DFT results

- C13H19N3S2 [P-1]: r²SCAN+rVV10 hole effective mass along a direction 5° from [10−1] 1.4 mₑ, hole effective mass along a direction 14° from [1−10] 8.0 mₑ, hole effective mass along a direction 21° from [110] 22 mₑ
- Tb2SiI2 [P-3m1]: r²SCAN+rVV10 mh (∥ ab) 0.62 mₑ, hole eff. mass (c direction) 8.6 mₑ
- Pd(NH3)2(NO2)2 [P-1]: r²SCAN+rVV10 effective mass of holes at 15° to the a-axis 3.8 mₑ, valence-band hole effective mass at an angle of 20° to the reciprocal axis c* 9.6 mₑ, hole effective mass mh* at 21° from the b* axis 25 mₑ
- C30H40S2 [P-1]: r²SCAN+rVV10 hole mass mh at 5° off the b-axis 1.0 mₑ, effective mass of holes at 5° to the a-axis 9.4 mₑ